monoclinic hafnium oxide, Sn_{Hf}-Ta_{Hf} pair, charge 0, spin 1/2, about C1 symmetry, nucleus: O with 1 Ta at 2.10 Å, 2 Hf at 2.14 to 2.23 Å and 1 Sn at 2.41 Å, 2.41 Å from the atom with the most spin / hybrid DFT (HSE06) (remark: this charge is never the stable one) / isotropic ¹⁷O HFCC -47.0 MHz / ¹⁷O anisotropic HFCC A_aniso (A∥ = A_iso + 2A_aniso) -4.14 MHz / spin density integrated over the atom's Voronoi cell 0.051 electrons / atomic s spin population ρs (PAW sphere) 0.005 electrons / local p-channel spin population (PAW-sphere projection) 0.017 electrons
α-alumina, Ca_{Al}-F_{O} pair, charge +2, spin 1, about C1 symmetry, nucleus: O with 3 Al at 1.86 to 1.96 Å, 1 O at 2.13 Å and 1 Ca at 2.14 Å, 2.13 Å from the atom with the most spin, mean of 2 alike / r2SCAN on HSE06 geometries (remark: in a test radical the isotropic part was over 25% off the all-electron value) / isotropic ¹⁷O HFCC -40.3 MHz / ¹⁷O anisotropic HFCC A_aniso (A∥ = A_iso + 2A_aniso) -33.9 MHz
monoclinic zirconia, Si_{Zr}-V_{O} pair, charge +1, spin 1/2, on the O site with 3 Zr at a mean 2.09 Å, about C1 symmetry, nucleus: O with 1 Si at 1.70 Å and 3 Zr at 2.22 to 2.64 Å, 3.85 Å from the atom with the most spin / r2SCAN on HSE06 geometries (remark: this charge is never the stable one; in a test radical the isotropic part was over 25% off the all-electron value) / isotropic ¹⁷O HFCC -12.4 MHz / ¹⁷O anisotropic HFCC A_aniso (A∥ = A_iso + 2A_aniso) -3.73 MHz